Calculated properties

interstitial O near the interface of SiO2 on Si(001) under 1.5% biaxial compression, 0.1 Å on the Si side of interface 1, coordinated by 2 Si at charge 0 and by 2 Si at charge -2 | TASK (remark: one site in one model; one charge is only metastable; the same calculation in HSE06 missed its lab check) | transition level above valence band of Si (0/-2): 2.17 eV
V_O near the interfaces of a HfO2/SiO2 bilayer on Si(001), 2.6 Å into the amorphous SiO2 from interface 3, the second interface of SiO2 with HfO2, at a site bonded to 1 Hf + 1 Si | r2SCAN (remark: one site in one model; the same calculation in HSE06 missed its lab check) | transition level above valence band of Si (+2/0): 0.07 eV
silicon vacancy (V_Si) in the vicinity of the Si(001)-Si3N4 interface, 3.8 Å on the Si side of interface 2, site bonded to 4 Si atoms | r2SCAN (remark: one site in one model; one charge is only metastable; a nearby site is lower; a lower state of another sort isn't counted; includes a wider rearrangement of the stack; not converged with the cell's size; the same calculation in HSE06 missed its lab check) | transition level above valence band of Si (+2/+1): -0.38 eV
interstitial hydrogen near the interface between Si4O5N2 and Si(001), on the a-Si4O5N2 side, 4.3 Å from interface 1, bonds: 1 N at charge +1, 1 Si at charge -1 | r2SCAN (remark: one site in one model; the same calculation in HSE06 missed its lab check) | transition level above valence band of Si (+1/-1): 0.33 eV